{"compound": "ordered GeS0.375Se0.625", "space_group": "P1", "system": "neutral germanium vacancy defect (site 6 of 6), 32-atom supercell, referenced to the pure elements", "method": "HSE06", "remark": "doubtful: it includes the strain energy of another functional's geometry", "energy of formation [eV]": 1.73}
{"compound": "BaCaTa2O6", "space_group": "P4/mmm", "method": "HSE06", "DOS within ~0.4 eV of EF [states/eV per atom]": 0.212}
{"compound": "Mg4RhNi", "space_group": "I422", "system": "(100) surface, 6.2 Å film", "method": "r2SCAN+rVV10", "work function [eV]": 3.49}
{"compound": "Ba2 Cu2 S1 Se2", "space_group": "C2/m", "system": "magnesium on the copper site, 1 in every 8 substituted", "method": "HSE06", "theoretical largest gap near EF [eV]": 1.888, "theoretical electronic gap between occupied and empty levels [eV]": 0.000}
{"compound": "α-sodium monouranate (100)", "system": "film thickness 14.2 Å", "method": "r2SCAN+D3(BJ)", "ionization potential (IP) [eV]": 5.98}
{"compound": "K1 Na2 Ni1 O2", "space_group": "I4/mmm", "system": "neutral nickel vacancy defect, 30-atom supercell, referenced to the pure elements", "method": "r2SCAN+rVV10", "remark": "doubtful: the cells may be in different spin or electronic states, so their differences needn't come from the stated change", "energy of formation [eV]": 0.31}
{"compound": "Ga1 Li1 Pt1 Zr1", "space_group": "F-43m", "method": "WC", "remark": "doubtful", "hole effective mass (harmonic mean over directions) [m_e]": 0.731}
{"compound": "Ga3 In4 Sb7", "space_group": "Cm", "system": "zinc on the indium site (site 1 of 4), 1 in every 12 substituted", "method": "r2SCAN", "cell parameter a [Å]": 7.770, "unit-cell edge length b [Å]": 4.488, "unit-cell edge length c [Å]": 25.83, "doped-site bond distance d_avg, averaged over the 4 nearest neighbours [Å]": 2.623, "relative change in mean atomic volume [%]": -1.549}
{"compound": "FeCo5Pd", "space_group": "R3m", "method": "MACE-MPA-0 (machine-learned potential)", "shear modulus (VRH average) [GPa]": 74.23, "E_Hill [GPa]": 195.0, "second-order elastic constant C11 [GPa]": 308.4, "second-order elastic constant C12 [GPa]": 125.3, "second-order elastic constant C13 [GPa]": 95.77, "second-order elastic constant C33 [GPa]": 318.3}
{"compound": "Ca1 F6 Rh1", "space_group": "R-3", "system": "antimony on the calcium site, 1 in every 4 substituted", "method": "M08-HX", "remark": "doubtful", "theoretical largest gap near EF [eV]": 1.661, "theoretical electronic gap between occupied and empty levels [eV]": 0.000, "total spin magnetic moment of the cell [Bohr magnetons]": 1, "max. atomic spin moment ms [Bohr magnetons]": 0.880}
{"compound": "Al2 P2 Sr1", "space_group": "P6_3/mmc", "system": "gallium on the aluminum site, 1 in every 12 substituted", "method": "SG4", "substitution energy [eV]": 0.03}
{"compound": "Ag4 Pd1 Sr1", "space_group": "F-43m", "system": "neutral interstitial oxygen atom, 24-atom supercell, referenced to the pure elements", "method": "MACE-MPA-0 (machine-learned potential)", "energy of formation [eV]": -1.57}